Q: What does TASK on r²SCAN+rVV10 geometries give for a shorted capacitor of polar (Pca21) Hf0.5Zr0.5O2 (001) between Mo(110) electrodes (8 cation planes thick, ordered alloy, bcc Mo strained to fit the film, abrupt single-domain model, polarization counted from cubic fluorite, with Pt in place of the metal of the electrode's first plane at its top interface, polarized toward the top interface) (remark: not checked against measurements; an electrode reconstructed)?
A: The change in the top-interface n-type Schottky barrier height relative to the unmodified interface is 1.87 eV.

Q: What does r²SCAN+rVV10 give for the W/o-Hf₀.₅Zr₀.₅O₂/W stack in short circuit ((001)-oriented Pca2_1 film, (110)-oriented metal) (8-cation-plane ordered-alloy film, bcc W electrodes strained to the film's in-plane lattice, abrupt monodomain model, P referenced to cubic fluorite, top electrode's interfacial plane replaced by Nb, polarization directed away from the top interface) (remark: not checked against measurements)?
A: The change in the top-interface n-type Schottky barrier height relative to the unmodified interface is -0.40 eV.

Q: What does RPBE on r²SCAN+rVV10 geometries give for a wurtzite Al₀.₆₇Sc₀.₃₃N(0001) capacitor with short-circuited Mo(110) electrodes (8 cation planes thick, ordered alloy with zigzag chains of the rarer cation, bcc Mo strained to fit the film, abrupt single-domain model, with Ta in place of the metal of the electrode's first plane at its top interface, polarized away from the top interface) (remark: not checked against measurements)?
A: The change in the top-interface n-type Schottky barrier height relative to the unmodified interface is -0.27 eV.